Computed values

MS-PBEl run on Co2FeGe (No. 221) (remark: doubtful) finished: spin polarisation near the Fermi level = -13.10 %